Computed values

Formula & Space group & Method & Result \\
\hline
rhombohedral Ga4HgAs4S & R3m & r²SCAN & mean Bader basin volume (Hg) 25.7 Å³; mean Bader basin volume (Ga) 16.5 Å³; mean Bader basin volume (As) 28.8 Å³; mean Bader basin volume (S) 25.9 Å³ \\
tetragonal AgPd2Mo & P4/mmm & r²SCAN & wavelength (dip in reflectance) 410 nm; reflectance (dip in reflectance) 55 % \\